Computed values

Within r²SCAN, CdHg3Te4 (space group Amm2) is found to have a lattice constant a of 4.651 Å, a lattice constant b of 9.293 Å, a lattice constant c of 13.14 Å, a density of 7.160 g/cm³ and a mean distance to the nearest neighbour of 2.844 Å.
PdTeO₃ (space group No. 11) (biaxial ε∥ = +1%, (001) plane) was studied in GW (G₀W₀@r²SCAN), where its calculated band gap equals 1.91 eV.